## Sc₃Al (Pm3̄m, cubic)
r²SCAN results
remark: the magnetic order is undecided
magnetic moment per atom: 0.4 μB per atom